DFT results

DFT (LDA) run on Fe1 Ga1 N1 Ni2 in No. 123 (remark: doubtful: it includes the strain energy of another functional's geometry) finished: energy of mixing from Fe3GaN and Ni3GaN in the Pm-3m structure = 11.60 meV/atom